First-principles data

Formula & Space group & Case & Functional & Result \\
\hline
Pb5Se4Te & No. 12 & - & PBEsol & lattice constant a 7.549 Å; lattice constant b 4.358 Å; lattice constant c 17.96 Å \\
Na3AuO & No. 221 & - & PBEsol & lattice constant a 4.548 Å; density 4.976 g/cm³; mean distance to the nearest neighbour 2.462 Å; mean distance from Au to its 12 nearest neighbours 3.216 Å \\
AlIn3As4 & No. 215 & Zn substitutional on Al, 1 out of 4 & PBE & lattice constant a 6.063 Å; mean distance from the doped site to its 4 nearest neighbours 2.505 Å; change in volume per atom -0.110 % \\
TaMoC2 & No. 187 & Nb substitutional on Ta, doped with 11.1% niobium & r²SCAN & lattice constant a 2.974 Å; lattice constant c 5.691 Å; mean distance from the doped site to its 6 nearest neighbours 2.275 Å; change in volume per atom 0.071 % \\
InGa3TeSe3 & No. 156 & - & PBE+D3(BJ) & lattice constant a 3.903 Å; lattice constant c 16.38 Å \\
W3MoSe8 & No. 25 & Bi substitutional on Se (site 3 of 4), 1 out of 16 & PBE+D3(BJ) & lattice constant a 3.283 Å; lattice constant b 13.03 Å; lattice constant c 5.686 Å; mean distance from the doped site to its 3 nearest neighbours 2.872 Å; change in volume per atom 2.160 % \\
SnSiC2 & No. 156 & P substitutional on Si (site 1 of 3), 1 out of 9 & PBEsol & lattice constant a 3.320 Å; lattice constant c 16.32 Å; mean distance from the doped site to its 4 nearest neighbours 1.907 Å; change in volume per atom -0.589 % \\
ReMoS2Te2 & No. 156 & Bi substitutional on Te (next to 3 Re), 1 out of 8 & PBE+D3(BJ) & lattice constant a 3.291 Å; lattice constant c 12.87 Å; mean distance from the doped site to its 3 nearest neighbours 2.911 Å; change in volume per atom 0.524 % \\